Compound  Symmetry  System  Functional  Calculated E$_g$ (direct) [eV]
yttrium scandium aluminum nitride (YSc$_2$AlN$_4$)  Cm, monoclinic  +2% biaxial strain in the (001) plane  GGA-PBEsol  1.044